Simulation summary

PBE+D3(BJ) run on WTaS₄ (Cm) (remark: doubtful: the average over energy may be far from the value at the Fermi level itself, and can even change the other way) finished: DOS within ~0.4 eV of EF = 0.322 states/eV per atom